Simulation summary

Crystal; Symmetry; Case; Method; Remark; Result
MgZn₃S₂Se₂(11-20) surface; P3m1, #156; 8.0 Å film; DFT-PBE; -; E_vac − E_CBM 3.64 eV
In₂Al₃As₅(11-20) surface; R3m, #160; 4.1 Å film; DFT-PBE; doubtful: it includes the strain energy of another functional's geometry; surface energy σ 0.48 J m⁻²